First-principles data

Task: estimate the r²SCAN result for Zr2NiGeSi [C2/m].
Answer: mean atomic volume 16.4 Å3/atom

Task: estimate the r²SCAN result for a (100)-oriented tetragonal SrScPt2Zn surface [I-4m2, no. 119] (4.2 Å thin film).
Answer: work function Φ 3.27 eV

Task: estimate the GGA-PBEsol result for tetragonal Ca2Cu3InGa4 [P-4m2, no. 115].
Answer: mean density of states in a window of roughly ±0.4 eV centred on E_F 0.415 states/eV per atom

Q: What does r2SCAN+D3(BJ) give for a (10-11)-oriented 4H-Ag surface [P63/mmc, no. 194] (4.2 Å thin film)?
A: The surface energy is 1.28 J/m2.
In the lab, Ag (Fm-3m) shows a mean surface energy of 1.14 J/m² (crystal-vapor).